Simulation summary

| crystal | symmetry | system | functional | remark | result |
|---|---|---|---|---|---|
| Cd3STe2 | C2 | on the lattice of Hg3STe2 | PBEsol | doubtful: the gap is so narrow that the bands may be crossed or inverted | calculated minimum direct band gap 0.241 eV |
| FrRb₃Br₄ | Cmmm, no. 65 | - | TM | doubtful | hole conductivity effective mass (directional harmonic mean) 1.753 m_0 |